[r²SCAN+rVV10] Pa2Rb3S5Cl2 in #139: net magnetization = 0.00 Bohr magnetons per atom
[r²SCAN+rVV10] InRhBa2N in #123: net magnetization = 0.00 Bohr magnetons per atom
[r²SCAN+U] Rb2HgNiF6 in Fm-3m: net magnetization = 0.00 Bohr magnetons per atom
[r2SCAN] PtPdCuS4 in #74: net magnetization = 0.00 Bohr magnetons per atom
[r2SCAN] Ir12Rh3Fe in #123: net magnetization = 0.00 Bohr magnetons per atom
[r2SCAN] Cu3Pd4Fe in #12: net magnetization = 0.49 Bohr magnetons per atom
[r²SCAN+U+rVV10] Cs4NaCr3Br12 in Im-3m: net magnetization = 0.55 Bohr magnetons per atom
[r2SCAN] Ru5Mg2GeSi2 in #127: net magnetization = 0.00 Bohr magnetons per atom
[r2SCAN] Am2O2Cl in #164: net magnetization = 2.60 Bohr magnetons per atom
[r2SCAN] ZnAuCuMn in #216: net magnetization = 1.04 Bohr magnetons per atom
[r2SCAN] V2Pd5Pt5 in C2/m: net magnetization = 0.00 Bohr magnetons per atom
[r²SCAN+U+rVV10] Ni3(PO4)2·8H2O in C2/m: net magnetization = 0.00 Bohr magnetons per atom
[r²SCAN+U] NiAg2CaF6 in #59: net magnetization = 0.20 Bohr magnetons per atom
[r²SCAN+U] VCeSbO6 in #163: net magnetization = 0.22 Bohr magnetons per atom
[r2SCAN] EuPtSb in Pnma: net magnetization = 0.00 Bohr magnetons per atom
[r²SCAN+rVV10] Na2MnCrTe4 in P2/m: net magnetization = 0.88 Bohr magnetons per atom
[r2SCAN] Cr5SnSe8 in Cm: net magnetization = 1.14 Bohr magnetons per atom
[r2SCAN] Ti2Y2Ge2N in #139: net magnetization = 0.38 Bohr magnetons per atom
[r2SCAN] PdFe2Zr5 in #140: net magnetization = 0.00 Bohr magnetons per atom
[r²SCAN+U+rVV10] VCrI4 in #2: net magnetization = 0.00 Bohr magnetons per atom
[r2SCAN] Ni2Ce3B2N3 in #139: net magnetization = 0.18 Bohr magnetons per atom
[r2SCAN] In5PdCe in #123: net magnetization = 0.00 Bohr magnetons per atom
[r2SCAN] AuAg3F12 in #2: net magnetization = 0.00 Bohr magnetons per atom
[r²SCAN+U] CrTlLi2F6 in #15: net magnetization = 0.30 Bohr magnetons per atom